Q: What does ωB97X-D3(BJ) give for the pre-reactive complex for gas-phase ligand exchange between TaH₃F₂ and BH₃ to form TaH₄F and BH₂F (multiplicity = 1)?
A: The Ta-F distance (bond that the reaction breaks) is 1.87 Å, the Ta-F Mayer bond order (bond that the reaction breaks) is 1.04, the B-H distance (bond that the reaction breaks) is 1.26 Å, the B-H Mayer bond order (bond that the reaction breaks) is 0.64, the Ta-H distance (bond that the reaction forms) is 2.03 Å and the Ta-H Mayer bond order (bond that the reaction forms) is 0.32.

Q: What does ωB97X-D3(BJ) give for the gas-phase Ta(CH₃)F₄ + Al(CH₃)₃ ligand-exchange product complex before dissociation into Ta(CH₃)₂F₃ and Al(CH₃)₂F (multiplicity = 1)?
A: The Ta-F distance (bond that the reaction breaks) is 2.20 Å, the Ta-F Mayer bond order (bond that the reaction breaks) is 0.36, the Al-C distance (bond that the reaction breaks) is 3.70 Å, the Al-C Mayer bond order (bond that the reaction breaks) is 0.00, the Ta-C distance (bond that the reaction forms) is 2.15 Å and the Ta-C Mayer bond order (bond that the reaction forms) is 1.14.